Calculated properties

Compound, Symmetry, System, Method, Remark, Result
glassy InGaZnO₄, -, "Ga atom (neighbours O at 1.86, 1.90 and 1.90 Å; H at 1.54 Å; nearest metal Ga at 3.16 Å; 1.54 Å from the defect) at an O vacancy holding one H (charge -1; as H on metal; the missing O was bonded to 1 In and 2 Ga; nearest metals Ga at 1.5 Å, Zn at 1.6 Å, Zn at 2.3 Å, Ga at 2.5 Å and Ga at 3.0 Å)", HSE06 on r²SCAN geometries, "such values missed their lab check; a learned potential made the glass; metals trap two of the electrons, and in HSE06 such forms are almost never as stable as charge +1", ⁷¹Ga C_Q -27.7 MHz; ηQ 0.34
amorphous In-Ga-Zn oxide (In:Ga:Zn = 5:1:6), -, "Zn atom (neighbours O at 1.93, 1.96, 2.02 and 2.07 Å; nearest metal In at 2.86 Å; 4.72 Å from the defect) at an O vacancy holding one H (charge 0; as H on metal; the missing O was bonded to 2 In and 2 Zn; nearest metals In at 1.8 Å, In at 2.0 Å, In at 2.5 Å, Zn at 2.5 Å and Zn at 2.8 Å)", LAK on r²SCAN geometries, not checked against measurements; a learned potential made the glass; it may ionize in a larger cell; the isotropic part lacks core polarization; this form is never the stable one in HSE06, a_iso(⁶⁷Zn) 13.4 MHz; ⁶⁷Zn hyperfine principal value (smallest in magnitude) 12.6 MHz; ⁶⁷Zn hyperfine principal value (intermediate in magnitude) 12.9 MHz; principal value of A(⁶⁷Zn) with the largest magnitude 14.8 MHz
gaseous Ir(CO)(PH3)⁻, -, anion of: carbonyl(phosphine)iridium, ωB97M-V//ωB97X-D3(BJ), -, lowest-energy spin multiplicity 1
a free-standing (001) film of 6 cation layers cut from tetragonal (P42/nmc) ZrO2, -, "indexed on a 3.6 × 3.6 × 5.2 Å cell, with 1 × (3 O replaced by 2 N) on each face per 26 Å² cell", LDA on r²SCAN+rVV10 geometries, not checked against measurements; it may have no barrier to the lower form; only metastable, "surface energy σ (mean of both faces, relative to the crystal and free NH3 and H2O at 0 K) 5.24 J/m2; energy with respect to the bulk monoclinic (P21/c) phase and isolated NH₃ and H₂O molecules at 0 K 1463.4 meV per cation; energy to replace 3 O of the bare film with 2 N, using NH₃ and producing H₂O (negative if favored) 5.768 eV; absolute electrostatic potential energy difference between the vacuum regions on either side of the slab 0.01 eV"
TeH⁻ formation from gaseous TeH(CF₃) by electron-induced dipolar dissociation with loss of CF₃⁺, -, -, PBE0-D3(BJ)//ωB97X-D3(BJ), not checked against measurements, minimum energy thermochemically required for the reaction at 0 K 9.18 eV
LuNi2Ge2, I4/mmm, -, PBEsol + Boltzmann transport, the same calculation in r2SCAN missed its lab check, "electrical resistivity due to phonon scattering at 373 K, current along a 38.4 μΩ·cm; phonon-limited electrical resistivity along c at 373 K 19.6 μΩ·cm; direction-averaged phonon-limited resistivity at 373 K 29.1 μΩ·cm"
Ru_Si defect 0.6 Å beneath the Ni-terminated (100) surface of δ-Ni₂Si, -, "crystal axes b, a, c in order of increasing length", r²SCAN+rVV10 on rescaled rev-vdW-DF2 geometries, the same calculation in rev-vdW-DF2 missed its lab check on pure metals; the clean slab may be magnetic, "E_sub (Ru replacing Si, solid Ru and Si as references) 3.07 eV"
gas-phase dissociation Mo(EtCp)2H⁻ → Mo(EtCp)H + EtCp⁻, -, -, ωB97M-V//ωB97X-D3(BJ), not checked against measurements; a ground state's spin is unsure, energy of dissociation at 0 K 3.94 eV
"1st TS of Ti-O scission in TiO₂ wet etching (etchant H₂SO₄, water solvent, cluster model Ti(OH)₃-OTi(OH)₃)", -, "3 further explicit waters, etchant at 1 mol/L, its parts already together, a path on which the metal first binds the new group; at this point: Ti-O forms", ωB97M-V/SMD//B3LYP-D4, -, Ti(central)–O(leaving) Wiberg index 0.59; IAO partial charge of the central Ti 1.54 e; IAO charge on the leaving O -0.78 e; Wiberg index for the partially formed Ti-O bond 0.04
Cu(acac)2 adsorbed on bare Cu(111), -, "coverage 0.67 per nm², intact", r²SCAN+rVV10, this method missed its lab check, adsorption energy (negative if bound) -1.94 eV
MoC, P-6m2, "Al migration by the vacancy mechanism, on C's site, paired with a vacancy of C", r2SCAN, -, Bader charge of Al in the lowest-energy configuration 1.79 e; Al magnetic moment in the lowest-energy configuration 0.0 μ_B; relaxation volume in the lowest-energy state 10.4 Å3; minimum Al-Mo distance in the ground state 2.33 Å; minimum Al-C distance in the ground state 2.81 Å
reaction SiClF₂(a) → SiClF(a) + F(a) on RhSi(011) in the MnP structure with Si termination (axes b < a < c), -, -, r²SCAN+rVV10//rev-vdW-DF2, not checked against measurements, ΔE_rxn (species adsorbed separately) -0.33 eV
amorphous TiO2 with 4.1 OH per nm², -, "H2O adsorbed on a full inhibitor layer of trimethoxy(propyl)silane (bound by Si(nPr)(OMe)3 + H* → SiC5H13O2* + CH4O; 2.0 per nm²), 1.46 nm² cell", r²SCAN+rVV10, this method missed its lab check on layers' densities and losses; one patch of a glass that a learned potential made; the reference surface relaxed to a lower form, "adsorption energy of the intact molecule, negative when bound -0.92 eV"
a-Si₃N₄ with 4.3 NH₂/nm² and 4.3 NH/nm², -, "reaction N-H* + HfCl4 → N-HfCl3* + HCl, A = 1.16 nm², P = 10 Pa", transition-state theory on ωB97M-V//r²SCAN+rVV10, r2SCAN+rVV10 missed its lab check on sticking probabilities; its edge-sharing tetrahedra may be unusually reactive; one patch of a glass that a learned potential made; the slab has a lower form, "log10 of the net turnover frequency in s⁻¹ at 150 °C, neglecting competing reactions 1.7; log10 of the net turnover frequency in s⁻¹ at 250 °C, neglecting competing reactions 3.7; log10 of the net turnover frequency in s⁻¹ at 350 °C, neglecting competing reactions 4.0; log10 of the net turnover frequency in s⁻¹ at 450 °C, neglecting competing reactions 4.0"
a free-standing (011) film of 8 cation layers cut from polar orthorhombic (Pca21) Hf0.5Zr0.5O2, -, "polar axis c, Hf and Zr in alternate planes, with 1 HF taken up on each face per 37 Å² cell", r²SCAN+rVV10, not checked against measurements; it may have no barrier to the lower form; only metastable, expansion (+) or contraction (−) of the 7–8 cation layer spacing relative to bulk (numbering starts at the face the polarization points toward) -11.4 %
Mo(110) with half a monolayer of O adsorbed at three-fold hollows in a (2×1) pattern, -, "surface Mo atom (bonded to O and 10 Mo, and to C of the adsorbate; 1.1 Å below the adsorbate-free surface's top heavy atom; one of 2 alike) beside reacted HfCp2Me2 (split into C11H13Hf (on O) and CH3 (on Mo)), 0.89 nm⁻² coverage", r²SCAN ΔSCF on r²SCAN+rVV10 geometries, "its lab check passed, but had no case like this; other products may be lower", BE(Mo 3d5/2) relative to the Fermi edge with single-line experimental calibration 228.14 eV; XPS chemical shift of Mo 3d5/2 from the substrate component 0.24 eV; initial-state contribution to the Mo 3d5/2 core-level shift relative to the substrate peak 0.33 eV; screening component of the substrate-referenced molybdenum 3d5/2 binding-energy shift -0.09 eV
monoclinic HfO₂, -, "Vac_{Hf}-Si_{Hf} pair, charge -3, spin 1/2, about C1 symmetry, nucleus: Si with 4 O at 1.58 to 1.72 Å and 1 Hf at 2.84 Å, part of the defect, 3.41 Å from the atom with the most spin", r²SCAN on HSE06 geometries, -, spin density integrated over the atom's Voronoi cell 0.000 electrons
LaNi4B, P6/mmm, r2SCAN structure, PBEsol, -, areal ballistic conductance for transport normal to the (0001) plane 0.659 ×10¹⁵ S/m²; areal ballistic conductance for transport normal to the (101̄0) plane 0.305 ×10¹⁵ S/m²; areal ballistic conductance for transport normal to the (112̄0) plane 0.305 ×10¹⁵ S/m²; areal ballistic conductance for transport normal to the (101̄1) plane 0.451 ×10¹⁵ S/m²
MoSi₂ (C11b structure) with Mo replaced by Al at the (112)[11̄0] STGB, -, solute coverage 1.22 atoms/nm², r²SCAN + Landauer transport, "this method missed its lab check on pure metals' clean boundaries; may not be converged; sensitive to the cell, as the crystal has few channels", ΔRA relative to the clean boundary -5.5 fΩ m²; RA 9.38 fΩ m²; electron reflection coefficient R (mean) 54.9 %; Landauer conductance per unit area 0.05853 ×10¹⁵ S/m²
"Ge-H scission by HF (aq., GeH(SiH₃)(OH)-H cluster for SiGe)", -, "microsolvated by 3 extra waters, 1 mol/L etchant, direct reaction without forming an adduct, not the most favorable path found", ωB97M-V/SMD//B3LYP-D4, this method missed its lab check; ωB97M-V's barriers for Ge and SiGe are far above those from measured etch rates, activation free energy at 25 °C (largest rise from the reactants or any earlier minimum) 128.9 kJ/mol
"dissociative electron ionisation of an isolated BrF₄ molecule into BrF₃⁺, atomic fluorine and 2 outgoing electrons", -, -, B2GP-PLYP-D3(BJ)//ωB97X-D3(BJ), not checked against measurements, minimum energy thermochemically required for the reaction at 0 K 13.11 eV
"α-Al₂O₃(0001), hydroxylated, 15.3 bridging OH groups/nm²", -, "reaction O-H* + Hf(NEt2)4 → O-Hf(NEt2)3* + HNEt2 (first ligand exchange), A = 1.37 nm² per surface cell", ωB97M-V//r²SCAN+rVV10, r2SCAN+rVV10 missed its lab check on barriers; a higher saddle may lie on the way, activation barrier relative to the adsorbed state 0.72 eV; ΔE‡ measured from the infinitely separated reactants -0.60 eV; ΔE‡_rev (adsorbed products) 0.06 eV
amorphous SiO2 with 4.1 OH per nm², -, "HfCl4 adsorbed on a full inhibitor layer of CF3COOH (bound by CF3COOH + OH* → C2O2F3* + H2O; 3.4 per nm²), less one molecule per cell,, 1.45 nm² cell", ωB97M-V//r²SCAN+rVV10, not checked against measurements; one patch of a glass that a learned potential made; the slab has a lower form, "adsorption energy of the intact molecule, negative when bound -1.05 eV"
"dissociative electron ionisation of an isolated AlH₂I molecule into AlH₂⁺, atomic iodine and 2 outgoing electrons", -, -, r²SCAN-D4//ωB97X-D3(BJ), not checked against measurements, minimum energy thermochemically required for the reaction at 0 K 10.83 eV
cleavage of free Nb(NH₂)₅⁺ into Nb(NH₂)₄ and NH₂ with the charge remaining on Nb(NH₂)₄, -, -, ωB97M-V//ωB97X-D3(BJ), not checked against measurements, energy of dissociation at 0 K 0.86 eV
TiCl adsorbed on Si-terminated C49-TiSi2(021) (axes a < c < b), -, -, rev-vdW-DF2, -, shortest Ti–Si bond length between adsorbate and surface 2.51 Å; shortest bond between an Ti atom of the adsorbate and an Ti atom of the surface 2.87 Å; Ti–Cl bond length in the adsorbate 2.22 Å
interstitial boron at the coincidence boundary between RuAl(110) and the Si-terminated (111) surface of 3C-SiC, -, "Γ = 1/1.64 atoms/nm², 13:20 interface supercell, twisted by 16.1°, SiC lattice strained 0.8% and -1.3%", RPBE, "not checked against measurements; an idealized interface, with no sites tried inside the SiC", "minimum segregation energy over all sites, referenced to an interstitial site in bulk RuAl (negative = attractive) -1.30 eV"
reaction Ru(CH2CHCHCH2)(PhEt)* + O* → Ru(CH2CHCHCH)(PhEt)* + OH* on Ru(10-11), -, PhEt: ethylbenzene, harmonic transition-state theory on RPBE//rev-vdW-DF2, -, "log10(kf/s⁻¹) at 200 °C, per site at unit coverages -2.4; log10(kf/s⁻¹) at 300 °C, per site at unit coverages 0.4; log10(kf/s⁻¹) at 400 °C, per site at unit coverages 2.3; 300 °C reverse rate constant per site at unit coverages, log10(k/s⁻¹) 5.3"
bare TiN(100) slab, -, "reaction acetone → C3H6O* (in which its C bonds to the surface's N), A = 1.16 nm² per cell", RPBE//r²SCAN+rVV10, not checked against measurements, "ΔE, separated reactants → adsorbed products 0.54 eV"
gas-phase negative ion formation via e⁻ + IrH₃ → IrH₂ + H⁻, -, -, ωB97M-V//ωB97X-D3(BJ), not checked against measurements, minimum energy thermochemically required for the reaction at 0 K 2.34 eV
Cu at an Ta site in a-TaC, -, "sample mean, one value per site", r2SCAN, not checked against measurements; a learned potential made the glass; some hops differ from the host atom's; only 1 site gave a value; sites were chosen for an easy hop of the host's atom, solute–vacancy binding energy for an adjacent Ta vacancy (positive = attraction) 0.11 eV
polar orthorhombic (Pca21) HfO2 with C on 3.12% of the cation sites, -, "stress-free, one quasi-random Hf31CO64 cell", r2SCAN, -, mean static k value at fixed strain 20.9; static dielectric constant along the long a axis at fixed strain 18.9; ε22^S (static) 21.8; static dielectric constant parallel to the polarization axis c at constant strain 22.1